Calculated properties

[r2SCAN+rVV10] Si0.5Ge0.5(100)-(2×1), with one H on each dimer atom, reaction Ge-H* + MoF6 → Ge-MoF5* + HF, 1.22 nm² cell (remark: this method missed its lab check on barriers; a higher saddle may lie on the way; an electron probably moves on adsorption; one random arrangement of the alloy; the path was followed in a higher electronic state): activation barrier (from the adsorbed state) = 1.44 eV